Computed values

Task: estimate the r2SCAN result for a C dangling bond (three Si back bonds) near the interface of SiO2 with the polar faces of 4H-SiC (0.8 Å into the 4H-SiC from interface 2, the C face, (000-1), of 4H-SiC against SiO2, total charge 0, reaction: C• + HF → C-F + H) (remark: one path at one site in one model; not checked against measurements).
Answer: IS energy referenced to the separated reactants, neutral dangling bond and gas-phase HF -0.30 eV, energy of the transition state with respect to the neutral dangling bond plus free HF 2.88 eV, E_FS − E(DB⁰) − E(HF, gas) 2.28 eV and total-energy change from separated reactants to separated products 2.35 eV

Task: estimate the r²SCAN on HSE06 geometries result for a nitrogen-for-arsenic substitution neighboring a vacant gallium site in zinc blende gallium arsenide (charge -2, spin 1/2, about C1 symmetry, nucleus: As with 4 Ga at 2.45 to 2.50 Å, 7.71 Å from the atom with the most spin).
Answer: eQV_zz/h at the ⁷⁵As nucleus 12.7 MHz and net unpaired spin inside the atomic Voronoi polyhedron 0.036 electrons

Q: What does PBEsol ΔSCF on r²SCAN+rVV10 geometries give for a C atom (bonded to 2 H, N and C; one of 2 alike) of gaseous pyrrolidine (gas phase, single molecule)?
A: The C 1s binding energy (referenced to the vacuum level, calibrated to one measured line) is 291.22 eV and the carbon 1s core-electron binding energy shift (ΔCEBE) from C bonded to 4 H in gaseous CH4 is 0.38 eV.

Task: estimate the HSE06 result for a Si dangling bond (backed by two O and one Ge) near the interface of SiO2 on Ge(001) (1.1 Å into the amorphous SiO2 from interface 2) (remark: one site in one model; one charge is only metastable; this method missed its lab check).
Answer: ε(+1/-1) − E_VBM, Ge 1.07 eV

Q: What does B2GP-PLYP-D3(BJ)//ωB97X-D3(BJ) give for the gas-phase dissociative electron attachment e⁻ + ZrCl2(NMe2) → ZrCl2⁻ + NMe2 (remark: not checked against measurements)?
A: The reaction threshold energy from thermochemistry at 0 K is 2.76 eV.

Task: estimate the rev-vdW-DF2 result for the decomposition of SiI2CH3* into CH3* + SiI2* on the Si-terminated (021) facet of TiSi2 in the C49 structure (cell axes a < c < b) (remark: not checked against measurements; an adsorbate has partly split).
Answer: reaction energy relative to isolated adsorbed species, without coadsorbate interactions -0.39 eV

Task: estimate the LAK on r²SCAN geometries result for a Zn atom (bonded to 4 O at 1.91 to 2.09 Å) in a-InGaZnO4 (low density, 5.53 g/cc) (quenched, defect-free, sample ID 8) (remark: such values missed their lab check; a learned potential made the glass).
Answer: ⁶⁷Zn C_Q 20.5 MHz

Task: estimate the r2SCAN result for an O atom (bonded to 3 Ga; 3.62 Å from the defect) at interstitial H (charge -1; as a hydroxyl; nearest metals Ga at 2.4 Å, Ga at 2.4 Å, Ga at 2.8 Å, Ga at 3.0 Å and Ga at 3.3 Å) in Ga2O3 with an amorphous structure (remark: not checked against measurements; a learned potential made the glass; metals trap two of the electrons, and in HSE06 such forms are almost never as stable as charge +1; includes a lasting rearrangement of the glass; without the cell's charged background, about 0.2 eV higher per unit of positive charge; with the core hole its sign may differ).
Answer: initial-state O 1s binding energy relative to the average for oxygen in the defect-free film 0.21 eV and initial-state O 1s core-level binding energy shift relative to the same atom in the defect-free structure 0.18 eV

Task: estimate the ωB97M-V/SMD//B3LYP-D4 result for the aqueous cleavage of the Ga-N bond of Ga(OH)2(H2O)-NHGa(OH)2(H2O) (a cluster model of GaN) by acid hydrolysis with H3O⁺ (3 further explicit waters, etchant at 1 mol/L, hydrolysis) (remark: this method missed its lab check; the change with temperature is unreliable; the metal has fewer neighbors than in many solids, so may react far more easily than its film; the metal may hold too few waters; ωB97M-V's barriers on metals are below measured ones; forms with a further bridge, which can be much lower, were left out).
Answer: Gibbs free energy barrier at 80 °C (largest rise from the reactants or any preceding minimum) 65.1 kJ/mol, decadic logarithm of the Eyring–Polanyi rate per bond in s⁻¹ at 80 °C with etchant at 1 mol dm⁻³ 3.2, Gibbs free energy barrier at 160 °C (largest rise from the reactants or any preceding minimum) 69.3 kJ/mol and decadic logarithm of the Eyring–Polanyi rate per bond in s⁻¹ at 160 °C with etchant at 1 mol dm⁻³ 4.6

Q: What does PBEsol ΔSCF on HSE06 geometries give for the mean line of the regular In atoms inside the In0.5Al0.5As in a stack of In0.5Al0.5As coherently grown on (001)-oriented In0.5Ga0.5As (remark: one small model of the interface; the alloy is an ordered stand-in; includes this model's interface dipole)?
A: The In 3d binding energy shift relative to the average inside the In0.5Ga0.5As layer is 0.08 eV.

Q: What does PBE0-D3(BJ)/SMD//B3LYP-D4 give for the aqueous cleavage of the Si-N bond of Si(NH2)2F-NHSiH3 (a cluster model of silicon nitride) by acid hydrolysis with H3O⁺ (3 further explicit waters, etchant at 1 mol/L, associative path) (remark: this method missed its lab check; in ωB97M-V/SMD it lies below a neighboring minimum, so is no barrier from that side)?
A: The ΔG(separated reactants → TS3) at 25 °C with 2 H transfers in TS3 is -25.9 kJ/mol.

Q: What does scalar-relativistic r²SCAN give for a single gas-phase pair of neutral Be and Al atoms (stationary Be atom bombarded by Al at the stated lab energy, classical treatment, repulsive wall only, lowest state found) (remark: not checked against measurements)?
A: The stopping cross section due to elastic nuclear collisions at 399 eV is 231 eV Å², the stopping cross section due to elastic nuclear collisions at 1198 eV is 329 eV Å², the stopping cross section due to elastic nuclear collisions at 3994 eV is 399 eV Å² and the stopping cross section due to elastic nuclear collisions at 11982 eV is 374 eV Å².

Task: estimate the PBE0-D3(BJ)//ωB97X-D3(BJ) result for the gas-phase ligand exchange Pt(MeCp)(CH3)3 + Si2H6 → PtH(MeCp)(CH3)2 + CH3SiH2SiH3 (remark: not checked against measurements).
Answer: enthalpy of reaction at 298 K -55.0 kJ/mol

Task: estimate the r²SCAN+rVV10 result for Pca2₁ HfO2 with 3.12% Mg on cation sites, compensated by vacancies on 1.56% of O sites ((111) film, equibiaxial strain +1%, one SQS realization (Hf31MgO63), lowest unconstrained path found for polarization switching in 32 f.u.).
Answer: average volume per cation in the transition-state structure 33.29 Å3 and calculated band gap (at the transition state) 4.30 eV

Q: What does PBEsol ΔSCF on r²SCAN+rVV10 geometries give for an N atom (bonded to 2 C; accepting an H bond from N) of gaseous N,N'-dimethyl-2,4-pentanediimine (enamine) (Hnacnac) (isolated molecule)?
A: The N 1s binding energy (referenced to the vacuum level, calibrated to one measured line) is 402.90 eV and the nitrogen 1s core-electron binding energy shift (ΔCEBE) from N bonded to 3 H in gaseous NH3 is -2.61 eV.

Q: What does PBEsol give for Cl atom adsorption on the (0001) surface of hexagonal ruthenium [#194] (dense-packed B step with triangular microfacets, non-reconstructed (01-19) vicinal with an A-B-A-B step sequence and 10.5 Å mean step spacing, step-site Cl* bound to 2 Ru_edge, one every 8.1 Å of step) (remark: not checked against measurements; on a coarse k-mesh; may be a saddle)?
A: The relative energy (lowest-energy step site set to zero) is 0.16 eV.